Computed values

| Compound | Space group | Case | Theory | Remark | Result |
|---|---|---|---|---|---|
| Al$_2$Ag$_2$SeS$_3$ | C2, monoclinic | vanadium substituting for Al, under the most favorable growth conditions for the defect | r2SCAN with HSE06 band edges | - | charge-state +2 formation energy (E$_F$ at the VB maximum) -0.36 eV; charge-state +1 formation energy (E$_F$ at the VB maximum) -0.18 eV; charge-state 0 formation energy (E$_F$ at the VB maximum) 0.71 eV; charge-state -1 formation energy (E$_F$ at the VB maximum) 3.28 eV |
| baddeleyite (ZrO$_2$) | - | complex formed by Ca substituting for Zr and Nb substituting for Zr (Ca$_\text{Zr}$–Nb$_\text{Zr}$) | HSE06 | the host may rearrange around Ca_Zr–Nb_Zr(+1); the host may rearrange around Ca_Zr(0) | E$_{bind}$ (Ca$_\text{Zr}^{×}$ + Nb$_\text{Zr}^{•}$ -> (Ca$_\text{Zr}$–Nb$_\text{Zr}$)$^{•}$, energy cost of separating the pair) 0.20 eV |